## Si vacancy with N in place of C beside it near the interface of nitrided SiO2 on the polar faces of 4H-SiC, 4H-SiC (0001) Si-face/SiO2 after nitridation, interface 1, 3.2 Å into the 4H-SiC
r2SCAN meta-GGA results
remark: one site in one model; the same calculation in HSE06 missed its lab check
Et − Ev (-1/-2), 4H-SiC: 1.73 eV
Et − Ev (-2/-3), 4H-SiC: 2.41 eV